{"formula": "diamond cubic Si", "sg": "Fd-3m, #227", "case": "interstitial zirconium atom (Zr_i), charge +1, spin 3/2, about Td symmetry, nucleus: Si with 4 Si at 2.32 to 2.35 Å, 4.84 Å from the atom with the most spin, mean of 4 alike", "xc": "r2SCAN on HSE06 geometries", "remark": "the isotropic part lacks core polarization", "isotropic HFCC of ²⁹Si [MHz]": -8.82, "²⁹Si dipolar hyperfine coupling T (A∥ = a_iso + 2T) [MHz]": -0.40}